DFT results

At the r2SCAN+D3(BJ) level, ZrHfS2Se2 (P2/m) shows a bulk modulus K of 37 GPa.